Computed values

CaCoNiPb$_{2}$ (P4$_{2}$/mmc)
functional: vdW-DF-C09
net moment: 0.22 μB/atom

CdIn$_{2}$SnAs$_{3}$P (P1)
functional: r2SCAN
energy relative to the Cm order with 67% unlike pairs: 9.509 meV/atom